Simulation summary

At the r²SCAN+rVV10 level, TiPO3F3 (P-1) (no spin) shows a formation energy per atom of -3.07 eV/atom. At the r2SCAN meta-GGA level, Pd3Bi (Pmmn) shows a formation energy per atom of -0.24 eV/atom. According to DFT (PBE), Ce3Sb (Pm-3m) (treated as non-magnetic) has a formation energy per atom of -0.54 eV/atom. At the r2SCAN meta-GGA level, CsAgF3 (Pm-3m) shows a formation energy per atom of -2.08 eV/atom.